| Formula | Symmetry | Case | Method | Remark | Hf-177 isotropic HFCC [MHz] | b(¹⁷⁷Hf) in A∥ = a + 2b [MHz] |
|---|---|---|---|---|---|---|
| hafnium oxide HfO$_{2}$ | Pca2$_{1}$ | O$_\text{i}$ center, charge -1, spin 1/2, about C1 symmetry, nucleus: Hf with 8 O at 2.06 to 2.49 Å, 2.1 Å from the atom with the most spin | hybrid DFT (HSE06) | this charge is never the stable one; the electron may be partly the host's own; the isotropic part lacks core polarization | -25.5 | 0.89 |
| hafnon (HfSiO$_{4}$) | - | Va$_\text{Si}$–Va$_\text{O}$ center, charge -1, spin 1/2, about C1 symmetry, nucleus: Hf with 8 O at 2.05 to 2.27 Å, 2.05 Å from the atom with the most spin | hybrid DFT (HSE06) | this charge is never the stable one; the isotropic part lacks core polarization | -8.94 | 2.68 |